Q: What does binary-encounter-Bethe (BEB) theory on G0W0 levels//ωB97X-D3(BJ) give for gaseous Ti(NCO)4 (name: tetrakis(isocyanato)titanium) (remark: not checked against measurements)?
A: The total electron ionization cross section at 12 eV is 0.169 Å², the total electron ionization cross section at 15 eV is 1.71 Å², the total electron ionization cross section at 20 eV is 5.46 Å², the total electron ionization cross section at 30 eV is 12.1 Å², the total electron ionization cross section at 50 eV is 18.6 Å² and the total electron ionization cross section at 70 eV is 20.8 Å².

Task: estimate the binary-encounter-Bethe (BEB) theory on Hartree-Fock orbitals with an ωB97M-V threshold result for gaseous GaH2(OEt) (name: ethoxodihydridogallium) (remark: not checked against measurements).
Answer: total electron ionization cross section at 12 eV 0.225 Å² and total electron ionization cross section at 15 eV 1.12 Å²

Task: estimate the binary-encounter-Bethe (BEB) theory on G0W0 levels//ωB97X-D3(BJ) result for gaseous GaFI2 (name: fluorodiiodogallium) (remark: not checked against measurements).
Answer: total electron ionization cross section at 12 eV 0.981 Å², total electron ionization cross section at 15 eV 3.28 Å², total electron ionization cross section at 20 eV 6.64 Å², total electron ionization cross section at 30 eV 10.7 Å², total electron ionization cross section at 50 eV 13.5 Å² and total electron ionization cross section at 70 eV 13.8 Å²

Task: estimate the binary-encounter-Bethe (BEB) theory on Hartree-Fock orbitals with an ωB97M-V threshold result for gaseous RuHCl2 (name: dichlorohydridoruthenium) (remark: not checked against measurements).
Answer: total electron ionization cross section at 12 eV 0.0901 Å² and total electron ionization cross section at 15 eV 1.33 Å²

Task: estimate the binary-encounter-Bethe (BEB) theory on G0W0 levels//ωB97X-D3(BJ) result for gaseous ZrOF2 (name: difluorooxozirconium) (remark: not checked against measurements).
Answer: total electron ionization cross section at 12 eV 0.0455 Å², total electron ionization cross section at 15 eV 0.622 Å², total electron ionization cross section at 20 eV 2.26 Å², total electron ionization cross section at 30 eV 4.64 Å², total electron ionization cross section at 50 eV 7.04 Å² and total electron ionization cross section at 70 eV 8.01 Å²

Q: What does binary-encounter-Bethe (BEB) theory on G0W0 levels//ωB97X-D3(BJ) give for gaseous SiCl2Br2 (name: dibromodichlorosilane) (remark: not checked against measurements)?
A: The total electron ionization cross section at 12 eV is 0.249 Å², the total electron ionization cross section at 15 eV is 2.56 Å², the total electron ionization cross section at 20 eV is 7.08 Å², the total electron ionization cross section at 30 eV is 12.8 Å², the total electron ionization cross section at 50 eV is 16.9 Å² and the total electron ionization cross section at 70 eV is 17.4 Å².

Task: estimate the binary-encounter-Bethe (BEB) theory on G0W0 levels//ωB97X-D3(BJ) result for gaseous CrO2Cl(NH2) (name: amidochlorodioxochromium) (remark: not checked against measurements).
Answer: total electron ionization cross section at 12 eV 0.148 Å², total electron ionization cross section at 15 eV 1.29 Å², total electron ionization cross section at 20 eV 3.90 Å², total electron ionization cross section at 30 eV 7.63 Å², total electron ionization cross section at 50 eV 11.1 Å² and total electron ionization cross section at 70 eV 12.1 Å²

Q: What does binary-encounter-Bethe (BEB) theory on G0W0 levels//ωB97X-D3(BJ) give for gaseous CrCl3 (name: chromium trichloride) (remark: not checked against measurements)?
A: The total electron ionization cross section at 12 eV is 0.0938 Å², the total electron ionization cross section at 15 eV is 1.68 Å², the total electron ionization cross section at 20 eV is 4.90 Å², the total electron ionization cross section at 30 eV is 9.05 Å², the total electron ionization cross section at 50 eV is 12.4 Å² and the total electron ionization cross section at 70 eV is 13.2 Å².

Task: estimate the binary-encounter-Bethe (BEB) theory on G0W0 levels//ωB97X-D3(BJ) result for gaseous PdO(OH) (name: hydroxooxopalladium) (remark: not checked against measurements).
Answer: total electron ionization cross section at 12 eV 0.243 Å², total electron ionization cross section at 15 eV 1.24 Å², total electron ionization cross section at 20 eV 3.20 Å², total electron ionization cross section at 30 eV 5.92 Å², total electron ionization cross section at 50 eV 8.41 Å² and total electron ionization cross section at 70 eV 9.21 Å²

Q: What does binary-encounter-Bethe (BEB) theory on Hartree-Fock orbitals with an ωB97M-V threshold give for gaseous GaH(OH)2 (name: hydridodihydroxogallium) (remark: not checked against measurements)?
A: The total electron ionization cross section at 12 eV is 0.0365 Å².

Q: What does binary-encounter-Bethe (BEB) theory on G0W0 levels//ωB97X-D3(BJ) give for gaseous GaMe(OMe)2 (name: dimethoxo(methyl)gallium) (remark: not checked against measurements)?
A: The total electron ionization cross section at 12 eV is 0.497 Å², the total electron ionization cross section at 15 eV is 1.76 Å², the total electron ionization cross section at 20 eV is 5.12 Å², the total electron ionization cross section at 30 eV is 10.1 Å², the total electron ionization cross section at 50 eV is 14.5 Å² and the total electron ionization cross section at 70 eV is 15.8 Å².

Q: What does binary-encounter-Bethe (BEB) theory on Hartree-Fock orbitals with an ωB97M-V threshold give for gaseous AlCl2(OEt) (name: dichloro(ethoxo)aluminium) (remark: not checked against measurements)?
A: The total electron ionization cross section at 12 eV is 0.0963 Å² and the total electron ionization cross section at 15 eV is 1.23 Å².